Computed values

At the ωB97M-V/SMD//B3LYP-D4 level, the aqueous cleavage of the Ge-O bond of GeF3-OSi(OH)3 (a cluster model of a silicate of Ge) by water (3 further explicit waters, in pure water, associative path) (remark: this method missed its lab check) shows a ΔG‡ at 25 °C (maximum rise in G from the reactants or any prior minimum) of 50.7 kJ/mol and a log₁₀(k_TST/s⁻¹) per bond (pure H₂O, 25 °C) of 3.9.
At the r2SCAN level, Sc(Sn) in rutile tin dioxide (global-minimum configuration found for each charge state) (remark: not checked against measurements) shows a lowest eigenvalue of the elastic dipole tensor in charge state -1, with the Fermi level at the VBM (positive for lattice expansion) of 1.1 eV, a P2 (principal elastic dipole components ordered P1 ≤ P2 ≤ P3, positive = expansive), q = -1, EF = E_VBM of 2.5 eV and a highest elastic dipole principal value for the defect with charge -1, Fermi level at the top of the valence band (expansion positive) of 5.1 eV.
At the PBEsol level, the band of the antisymmetric deformation of CH3 bonded to C (2 modes per cell) at the reacting site after the step O-H* + Ru(EtCp)2 → O-Ru(EtCp)* + EtCpH on hydroxylated α-Al2O3(0001) surface with 15.3 bridging OH groups per nm² (1.4 nm² supercell) (remark: such values missed their lab check in r2SCAN+rVV10; the product may have lower forms) shows an ω_harm (intensity-weighted mean) of 1428 cm^-1.
According to LAK on r2SCAN geometries, an O atom (neighbours Ga at 1.90 Å (which has 4 O), Ga at 1.90 Å (4 O), Ga at 2.01 Å (5 O), Zn at 2.22 Å (5 O); 2.72 Å from the defect) at an O vacancy (charge +2; the missing O was bonded to 2 Ga and 1 Zn; nearest metals Zn at 2.4 Å, Ga at 2.5 Å, Ga at 2.8 Å, Ga at 2.9 Å and Zn at 3.3 Å) in amorphous GaZnO_x (Ga/Zn = 2/1) (remark: such values missed their lab check; a learned potential made the glass) has a C_Q(¹⁷O) of 4.32 MHz and a ηQ of 0.35.
At the HSE06 band edges on the r2SCAN+rVV10 line-up level, a zero-bias MIM junction of FE Hf0.5Zr0.5O2(001) (Pca2_1) with W(110) on both sides (8 cation layers thick, ordered cation sublattice, bcc W matched to the film's in-plane cell, single-domain model with abrupt interfaces, polarization taken relative to cubic fluorite, Ti-substituted first electrode plane at the top interface, polarization pointing away from that interface) (remark: this method missed its lab check) shows an electron Schottky barrier height with polarization pointing away from the interface of 1.58 eV, a φBn at the interface where P points from the film into the electrode of 2.47 eV, a hole SBH at the interface on the tail side of the polarization vector of 4.20 eV and a hole injection barrier at the electrode to which the polarization points of 3.32 eV.
According to r2SCAN+rVV10, the polar Pca2₁ phase of HfO2 with 6.25 cat.% Ba and 12.5 cat.% Ta (unstressed, disorder represented by a single Hf26Ta4Ba2O64 quasirandom cell) (remark: not checked against measurements) has an isotropic aggregate bulk modulus, (KV + KR)/2 of 195 GPa and an isotropic aggregate shear modulus, (GV + GR)/2 of 103 GPa.
According to LAK on r2SCAN geometries, a Zn atom (neighbours O at 1.93, 2.04, 2.04 and 2.13 Å; nearest metal In at 2.97 Å; 3.3 Å from the defect) at an O vacancy holding one H (charge 0; as H on metal; the missing O was bonded to 1 In and 2 Ga; nearest metals Ga at 1.8 Å, Ga at 2.0 Å, In at 2.4 Å, Zn at 3.3 Å and In at 3.6 Å) in a-In–Ga–Zn–O with cation ratio In:Ga:Zn = 1:3:2 (remark: not checked against measurements; a learned potential made the glass; the isotropic part lacks core polarization; this form is never the stable one in HSE06) has an isotropic ⁶⁷Zn hyperfine coupling constant of 22.7 MHz, a smallest-magnitude principal value of the ⁶⁷Zn hyperfine tensor of 21.0 MHz, a principal ⁶⁷Zn hyperfine coupling constant of intermediate magnitude of 21.6 MHz and a largest-magnitude ⁶⁷Zn A-tensor principal component of 25.6 MHz.
According to harmonic transition-state theory on optB88-vdW//rev-vdW-DF2, the reaction Ru(cymene)(tmm)* → Ru(cyclo[C(C(CH3)2)CHCHC(CH3)CHCH])(tmm)* + H* on Ru(0001) precovered with 10.1 H per nm² (1.59 nm² cell, cymene: p-cymene, tmm: trimethylenemethane) (remark: the same calculation in rev-vdW-DF2 missed its lab check on clean surfaces' barriers; the search may have missed a lower arrangement of the layer; any barrier to entering the layer is left out; may be too fast, as any rise to the separated fragments isn't counted) has a log₁₀ of the reaction probability per gas-surface collision at 300 °C, without blocking by the layer of 0.0.
According to HSE06, a F(N)-Mn(Ga) pair in gallium nitride (charge -1, spin 5/2, about C1 symmetry, nucleus: Ga with 4 N at 1.91 to 1.97 Å, 3.15 Å from the atom with the most spin) (remark: the isotropic part lacks core polarization) has a Fermi contact term for ⁶⁹Ga of 8.65 MHz and an axial hyperfine coupling constant b of ⁶⁹Ga (with A∥ = a + 2b) of 0.63 MHz.
At the HSE06 level, C on O's site next to interstitial Na in alpha-quartz SiO2 (space group P3221) (charge 0, spin 1/2, about C1 symmetry, nucleus: Si with 3 O at 1.61 to 1.62 Å and 1 C at 1.82 Å, 1.82 Å from the atom with the most spin) (remark: the isotropic part lacks core polarization) shows an isotropic HFCC of ²⁹Si of 45.1 MHz and an anisotropic ²⁹Si hyperfine constant b (A∥ = a + 2b) of -1.24 MHz.
At the HISS level, an O vacancy near the interface of monoclinic HfO2(001) on amorphous SiO2 (2.2 Å into the amorphous SiO2 from interface 1, total charge 0, reaction: among the atoms of Si-Si + NH3, a step that breaks Si-Si and N-H and forms Hf-O, Hf-N, Hf-O, Si-O and Si-H) (remark: one path at one site in one model; a more direct path may be much lower; not checked against measurements) shows an Ea,fwd of 0.97 eV and a reverse activation energy of 3.55 eV.
At the ωB97M-V//ωB97X-D3(BJ) level, the gas-phase protolysis SiBr3NH2 + NH3 → SiBr2(NH2)2 + HBr shows a κ_Eckart (highest TS, 100 °C) of 1, a κ_Eckart (highest TS, 200 °C) of 1, a κ_Eckart (highest TS, 300 °C) of 1 and a κ_Eckart (highest TS, 400 °C) of 1.
According to r2SCAN with a full core hole, an O atom (neighbours Ga at 1.80 Å (which has 4 O), Ga at 1.90 Å (5 O), Ga at 2.10 Å (5 O)) in amorphous InGaO_x (In/Ga = 1/5) (sample 4, generated by quenching, no defect introduced, smeared by 1 eV, energy axis anchored to the peak position measured for ZnO) (remark: not checked against measurements; a learned potential made the glass) has an O K-edge XAS peak cross-section (1st of 2 peaks) of 0.96 Mb and an O K-edge XANES peak height (absolute cross section, 2nd of 2 peaks) of 1.12 Mb.
According to r2SCAN + Landauer transport, Sn substituting for Cu at the Σ5 (310)[001] symmetric tilt grain boundary in θ-CuAl2 (1.1 solutes per nm² of boundary) (remark: this method missed its lab check on pure metals' clean boundaries; may include another fault beside the boundary; may not be converged) has a change in specific resistance relative to the clean grain boundary of 0.081 fΩ m², an area-specific resistance of 0.583 fΩ m², a mean probability of electron backscattering at the interface of 35.1 % and an areal Landauer conductance of 0.6015 ×10¹⁵ S/m².
According to DD-r2SCAN, F on O's site next to a vacancy of Ga in beta-Ga2O3 (space group C2/m) (on the Ga site with 4 O neighbours at a mean 1.84 Å and the O site with 3 Ga neighbours at a mean 1.91 Å, net spin 3 μB at charge +1 and 2 μB at charge 0, in a metastable form at charge +1) (remark: such values missed their lab check) has a vertical emission energy for radiative capture of an electron by the defect in charge state +1 of 2.69 eV and a vertical electron photoionization energy of the defect in charge state 0 of 5.48 eV.
At the optB88-vdW//rev-vdW-DF2 level, SiI3N(CH3)2* → N(CH3)2* + SiI3* on Si-terminated Mo5Si3(110) (remark: not checked against measurements) shows a ΔE of reaction with adsorbates at infinite separation of -1.59 eV.
At the r2SCAN on r2SCAN+rVV10 geometries level, the reaction Si-N + HBr → Si-Br + H-N of one molecule with one Si-N bond in a-SiOCN containing 11 at.% H (Si40O40N18C10H14 cell) (avg. over 3 typical bond sites) (remark: the same calculation in r2SCAN+rVV10 missed its lab check on reaction energies; the glass is a bond-switching model; many such bonds gave no path; at some sites the attacked bond doesn't fully break) shows a ΔE_rxn (vs. free molecule + empty glass, negative = favourable) of 1.10 eV.
According to LAK with a full core hole on r2SCAN geometries, an O atom (neighbours Zn at 2.02 Å (which has 4 O), Zn at 2.02 Å (4 O), In at 2.08 Å (5 O), In at 2.10 Å (5 O); 2.67 Å from the defect) at an O vacancy (charge +2; the missing O was bonded to 4 In; nearest metals In at 2.0 Å, In at 2.3 Å, In at 2.4 Å, In at 2.4 Å and Ga at 3.3 Å) in a-In–Ga–Zn–O with cation ratio In:Ga:Zn = 3:1:2 (remark: such values missed their lab check; a learned potential made the glass; includes a lasting rearrangement of the glass) has a ΔE_onset (O K-edge XAS, relative to the same atom without the defect) of -1.57 eV and a shift of the intensity-weighted mean energy of the O K-edge absorption vs. the same atom with the defect absent of 0.17 eV.
At the PBEsol on HSE06 geometries level, a Mg(Zr)-Nb(Zr) pair in monoclinic zirconium dioxide (charge -2, spin 1/2, about C1 symmetry, nucleus: Mg with 6 O at 2.04 to 2.28 Å, part of the defect, 3.16 Å from the atom with the most spin) shows a CQ(²⁵Mg) of 3.40 MHz and a Voronoi spin population of the atom of 0.001 electrons.
At the harmonic transition-state theory on optB88-vdW//rev-vdW-DF2 level, the reaction Co(acac)3* → Co(CH3C(O)CHC(CH2)O)(acac)2* + H* on Si-terminated CoSi2(111) precovered with 16.1 Si per nm² (1.49 nm² cell, acac: acetylacetonate) (remark: the same calculation in rev-vdW-DF2 missed its lab check on clean surfaces' barriers; may be too fast, as any rise to the separated fragments isn't counted) shows a 200 °C forward rate constant, log10(k/s⁻¹) of -7.2, a 300 °C forward rate constant, log10(k/s⁻¹) of -3.6, a 400 °C forward rate constant, log10(k/s⁻¹) of -1.1 and a base-10 logarithm of the reactive sticking coefficient at 300 °C of -8.8.
At the ωB97X-D3(BJ) level, gaseous Ru(OSi(OH)(OSiH3)2)Cp(CO)2 shows a total dipole moment of 5.22 D.
According to DD-PBE0 on HSE06 geometries, a B(Al)-Li(Al) pair in aluminum nitride (charge 0, spin 1, about C1 symmetry, nucleus: Al with 4 N at 1.87 to 1.91 Å, 4.73 Å from the atom with the most spin) (remark: the isotropic part lacks core polarization) has a ²⁷Al Fermi contact coupling A_iso of -12.8 MHz and a ²⁷Al dipolar hyperfine coupling b (A∥ = a_iso + 2b) of 0.53 MHz.
At the rev-vdW-DF2 level, solid Ni(thd)2(tmeda) (molecular crystal, space group P21/c, 4 formula units per primitive cell) (remark: this method missed its lab check on differences between like compounds; this functional's sublimation energies depend on the pseudopotentials) shows an electronic sublimation energy (no vibrational corrections) of 140.9 kJ/mol, a ΔH_subl at 298 K (est., static energy less 2RT) of 136.0 kJ/mol, a cohesive energy of the crystal relative to unrelaxed molecules of 146.1 kJ/mol and a conformational energy change from the in-crystal to the relaxed gas-phase geometry of -5.2 kJ/mol.
According to RPBE//rev-vdW-DF2, the reaction Ni(tmeda)Cl* + Al(C2H5)3Cl* → Ni(tmeda)(C2H5)Cl* + Al(C2H5)2Cl* on Al-terminated Ni2Al3(10-11) (tmeda: tetramethylethylenediamine) (remark: this method puts whole depositions too far uphill; a bond is so stretched that an adsorbate may be little more than its pieces; a pose with a barely broken bond is lower) has a ΔE of reaction with adsorbates at infinite separation of 0.71 eV.
According to PBEsol, a single Ta adatom on Pd(100) (remark: the adatom is metastable, as it's lower once it enters or rearranges the surface) has a place-exchange energy with a surface atom of -1.439 eV.
According to r2SCAN ΔSCF on r2SCAN+rVV10 geometries, an O atom (bonded to C, and to 2 W of the surface) of intact adsorbed CF3COOH on bare W(110) (coverage 0.88 per nm²) (remark: its lab check passed, but had no case like this) has an O 1s BE (vs. EF, one-point calibration to experiment) of 531.72 eV.
According to r2SCAN, an O atom (bonded to 1 In, 1 Ga and 1 Zn at 1.91 to 2.13 Å) in a-In–Ga–Zn–O with cation ratio In:Ga:Zn = 2:3:1 (melt-quench model no. 3, without defects) (remark: such values missed their lab check; a learned potential made the glass) has a C_Q(¹⁷O) of 4.18 MHz and a ηQ of 0.27.
At the r2SCAN ΔSCF on r2SCAN+rVV10 geometries level, a C atom (in C4H11O3Si; bonded to 3 H and C; one of 2 alike) of the adsorbed product of the step O-Si(OEt)3* + H2O → O-Si(OH)(OEt)2* + EtOH (earlier: Si(OEt)4 binds at O-H and loses OEt as EtOH) on hydroxyl-covered monoclinic HfO2(-111) with OH densities of 2.3 nm⁻² (terminal) and 2.3 nm⁻² (bridging) (surface coverage 0.76 nm⁻²) (remark: its lab check passed, but had no case like this; the product may have lower forms) shows an EB(C 1s) (adsorbate-free surface E_vac = 0, calibrated to one experimental line) of 289.70 eV.
According to rev-vdW-DF2, the reaction CH3CH2I* → C2H5* + I* on Mo(110) precovered with 10.7 F per nm² (1.12 nm² cell) (remark: not checked against measurements; the layer rearranges into a higher form than its reference, and a lower one may exist; the layer has a lower arrangement that the search missed) has a ΔE of reaction with adsorbates at infinite separation of -1.63 eV.
According to rev-vdW-DF2, *Zr(C2H5)Cl3 + *H → *ZrCl3 + *C2H6 on ZrAl3(110) (D0₂₃, Al-terminated) (remark: this method missed its lab check; the saddle is only one stage's, and another may be higher; DFT didn't follow the whole path) has an activation energy Ea (reference: reactants adsorbed separately) of 0.81 eV.
At the PBEsol (partly with r2SCAN force constants) + T-matrix and Boltzmann transport level, Ni(B) in cubic boron arsenide (space group F-43m) (charge state +1, free-carrier scattering neglected, defect concentration 1 × 10²⁰ cm⁻³) (remark: the same calculation in r2SCAN missed its lab check on dopants that give free carriers; rough, as its electronic state depends on the k-points; the force constants are rough; sensitive to a small gap between the defect's levels) shows a LTC at room temperature with the defect modelled solely by its mass difference ΔM of 303 W/m-K and a κ_lat at room temperature with the defect modeled as a pure force-constant perturbation of 97.6 W/m-K.
At the PBE0-D3(BJ)//ωB97X-D3(BJ) level, the product complex of the gas-phase ligand exchange Ni(CH2CHCH2)Cp + SiCl4 → NiCpCl + SiCl3CH2CHCH2 (spin singlet) (remark: not checked against measurements) shows a H(298 K) − ΣH(free reactants, 298 K) of -34.3 kJ/mol.